Computed values

Formula	System	Functional	Remark	Result
θ-Al₂O₃	C interstitial migration, doubly negative	RPA+ on r2SCAN's orbitals	this method missed its lab check	migration barrier (along [0 1 0]) 1.25 eV
polar orthorhombic HfO₂	Sn interstitial migration, net charge 0	HSE06 hybrid DFT	this method missed its lab check	migration barrier (along [1 0 0]) 1.54 eV